First-principles data

rutile TiO$_2$ with 1 Ti replaced by Sr and 2 O by F in a supercell of 8 formula units, lowest arrangement found, stress-free, space group Imm2, the ideal rutile cell's axes a ≤ b; PBEsol on r2SCAN+rVV10 geometries (remark: not checked against measurements); site-averaged aa component of the Ti Born effective charge tensor 5.35 e; average Ti Born charge Z* parallel to b 5.35 e; avg. Ti Born effective charge (BEC, cc component) 6.00 e; site-averaged aa component of the Sr Born effective charge tensor 2.62 e; average Sr Born charge Z* parallel to b 2.62 e; avg. Sr Born effective charge (BEC, cc component) 2.77 e
alpha-Al$_2$O$_3$, cobalt interstitial, net spin 0 μB at charge -1 and 1 μB at charge -2; r²SCAN (remark: a lower electronic state was found; one vibration describes it poorly; one charge would lose its carrier to a band; from an extrapolated curve; such barriers missed their lab check, and real ones can be far lower); classical thermal barrier for electron capture from the 1D configuration-coordinate model, starting charge state -1 1.07 eV; Marcus electron-capture barrier, q = -1 0.74 eV; hole capture barrier from Marcus theory (initial charge state -2) 1.75 eV
bare RuAl(110), surface Ru atom (bonded to H, 6 Al and 4 Ru, and to C and Pt of the adsorbate; 0.2 Å above the adsorbate-free surface's top heavy atom) beside intact adsorbed Pt(MeCp)Me3, coverage 1.00 per nm²; PBEsol ΔSCF on r2SCAN+rVV10 geometries (remark: its lab check passed, but had no case like this; partly dissociated, with a bond stretched by over 18%; its calibration, in a metal, may not carry over; at best metastable, as a reacted form is lower); Ru 3d5/2 core-electron binding energy (CEBE) from E$_F$ on a scale anchored to one measured line 279.12 eV
GaN [P6$_3$mc, hexagonal], substitutional Zr on the Ga site at the (11$\bar{2}$0) prismatic stacking fault, with a shift of 1/2[1-101], charge +1; r²SCAN; Bader charge of Zr at the site nearest the fault plane 2.31 e; d$_{min}$(Zr–X) at the site nearest the fault plane, X = any neighboring atom 2.045 angstrom; Q$_{Bader}$(Zr), far from the fault 2.32 e; distance between Zr and its closest neighboring atom, far from the fault 2.052 angstrom
H-terminated Si$_{0.5}$Ge$_{0.5}$(100)-(2×1) with one H per dimer atom, etch step (*Si)SiF3 + HF(g) → *SiH + SiF4(g) (HF breaking the last Si-Si back bond; once the site has reacted with 2 HF), at the Si that starts bonded to F at 1.58, F at 1.59, F at 1.59 and Si at 2.33 Å, whose 2.33 Å bond breaks, 1.22 nm² cell; transition-state theory on HSE06-D3(BJ)//r2SCAN+rVV10 with a ωB97M-V cluster correction (remark: r2SCAN+rVV10 missed its lab check on barriers; one random arrangement of the alloy); log₁₀[r(1 Torr, 25 °C)/s⁻¹] for reaction from the gas phase (r per free site) -19.7; log₁₀[r(1 Torr, 250 °C)/s⁻¹] for reaction from the gas phase (r per free site) -10.0; log₁₀[r(1 Torr, 600 °C)/s⁻¹] for reaction from the gas phase (r per free site) -4.8; log10(k/s⁻¹) for barrier crossing from the adsorbed state at 25 °C -13.2; log10(k/s⁻¹) for barrier crossing from the adsorbed state at 250 °C -2.3
gaseous OsMe3⁻, singlet, anion of: trimethylosmium; B2GP-PLYP-D3(BJ)//ωB97X-D3(BJ); E$_{el}$(S = 1) − E$_{el}$(S = 0) 0.41 eV
Si(111) terminated with one H per outermost Si atom, etch step (*Si)2SiH2 + H(g) → (*Si)SiH3 + *Si• (H• breaking the Si-Si back bond; once the site has reacted with 1 H2), 1.15 nm² cell; r2SCAN+rVV10; d_Si-H (new bond, product) 1.49 angstrom
Mo atom dissolved interstitially in amorphous Pd$_{80}$Si$_{20}$, relaxed from the largest voids, mean over sites; r²SCAN (remark: this method missed its lab check; a learned potential made the glass; the electronic state varies in some hops; single hops understate the barrier to diffusion); smallest single-jump activation barrier 0.96 eV
one extra H2O molecule (intact or dissociated into two OH groups) in amorphous In-Ga-Zn-O (In:Ga:Zn = 4:1:1), at a site beside a void where it rests at charge 0 as two hydroxyls, with O bonded to Ga at 2.04 Å, In at 2.34 Å, In at 2.38 Å, and O bonded to In at 2.21 Å, In at 2.24 Å, In at 2.28 Å; HSE06 (remark: a learned potential made the glass; not checked against measurements, and a related check on crystals missed; one site in one model); energy of the hydroxyl pair with respect to the undissociated molecule -0.72 eV
SiH$_3$(NiPr$_2$) precursor or reactant on an unpassivated monoclinic HfO$_2$($\bar{1}$11) surface, coverage 0.76 per nm², reacted: split into SiC6H16N (on O) and H (on Hf), 1 Si-H bond opened; rev-vdW-DF2//r2SCAN+rVV10 (remark: not checked against measurements; other products may be lower); reactive chemisorption energy, gas-phase reference (negative = exothermic) -1.47 eV
amorphous oxide with a metal composition of In:Ga:Zn = 4:2:3, O atom (bonded to 3 In; 3.08 Å from the defect) at interstitial H (charge +1; as a hydroxyl; nearest metals Zn at 2.3 Å, In at 2.6 Å, In at 2.6 Å, Zn at 2.6 Å and In at 3.0 Å); LAK on r2SCAN geometries (remark: such values missed their lab check; a learned potential made the glass; the structure isn't a minimum in HSE06; includes a lasting rearrangement of the glass); NQCC C_Q for ¹⁷O 4.14 MHz
gaseous Al(PH3)⁻, triplet, anion of: (phosphine)aluminium; ωB97M-V//ωB97X-D3(BJ) (remark: the singlet is spin-contaminated, so the true gap is probably about twice this); ΔE$_{elec}$(singlet − triplet) 0.18 eV